Simulation summary

According to PBEsol, the band of the antisymmetric deformation of CH3 bonded to Si (4 modes per cell) at the reacting site after the step O-H* + SiMe3(OMe) → O-SiMe2(OMe)* + CH4 on OH-terminated α-cristobalite SiO₂(101) with 4.9 single Si-OH groups per nm² (cell covering 1.6 square nanometres) (remark: such values missed their lab check in r2SCAN+rVV10; the product may have lower forms) has a harmonic wavenumber (intensity-weighted mean) of 1379 cm-1.
At the r²SCAN+rVV10 level, the band of the Mo-O stretch of O bonded to Hf and Mo (one mode per cell) at the reacting site after the step O-H* + O-MoO2Cl* → (O)2MoO2* + HCl (earlier: MoO2Cl2 binds at O-H and loses Cl as HCl) on OH-terminated monoclinic HfO₂(001) (7.6 bridging OH nm⁻²) (cell covering 1.1 square nanometres) (remark: such values missed their lab check in r2SCAN+rVV10; the product may have lower forms) shows a harmonic wavenumber of 832 cm-1 and a harmonic wavenumber with D in place of H of 831 cm-1.
At the rev-vdW-DF2 level, the band of the Sn-B stretch of BH2 bonded to Si and Sn (one mode per cell) at the reacting site after the step BH3(g) → BH2* + H* (at the two atoms of one dimer (bare Si and bare Sn)) on clean Si(001)-2×1 (2.4 nm² cell) (remark: the product may have lower forms) shows a harmonic wavenumber of 430 cm-1.
At the r²SCAN+rVV10 level, the band of the In-O stretch of OH bonded to Hf and In (one mode per cell) at the reacting site after the step O-HfCl3* + H2O → O-HfCl2(OH)* + HCl (earlier: HfCl4 binds at O-H and loses Cl as HCl) on a-InGaZnO₄ terminated by OH at an areal density of 6.9 nm⁻² (cell covering 1.2 square nanometres) (remark: such values missed their lab check in r2SCAN+rVV10; one small patch, and a learned potential made the glass; other bonds also changed, which the equation doesn't show; the product may have lower forms) shows a harmonic wavenumber of 498 cm-1 and a harmonic wavenumber with D in place of H of 472 cm-1.
According to rev-vdW-DF2, the band of the Ru-O stretch of O bonded to C and Ru (2 modes per cell) at the reacting site after the step W(CO)6 → W(CO)5* + CO* on bare Ru(0001) (1.0 nm² cell) (remark: such values missed their lab check in r2SCAN+rVV10; the product may have lower forms) has a harmonic wavenumber (intensity-weighted mean) of 315 cm-1.